| Crystal | Space group | Case | Theory | Result |
|---|---|---|---|---|
| ZrAuAl2 | P4/mmm | Zn incorporated on the Al sublattice, sublattice concentration 1/16 | vdW-DF2 | density of states within about 0.4 eV of the Fermi level 0.456 states/eV per atom |
| Fe2RhPd | P4/mmm | neutral Pd-on-Fe antisite, 32-atom cell | r2SCAN meta-GGA | density of states within about 0.4 eV of the Fermi level 0.619 states/eV per atom; spin polarisation near the Fermi level 1.86 %; net spin moment of the cell 3.501 μB; largest spin moment on one atom 3.427 μB |
| NiZn2O4 | Imma | Cd incorporated on the Zn sublattice (6-fold site), sublattice concentration 1/8 | GGA-PBEsol | density of states within about 0.4 eV of the Fermi level 0.398 states/eV per atom; spin polarisation near the Fermi level 5.21 %; net spin moment of the cell 0.466 μB; largest spin moment on one atom 0.081 μB |
| HfTi7N8 | C2/m | - | GGA-PBEsol | density of states within about 0.4 eV of the Fermi level 0.410 states/eV per atom |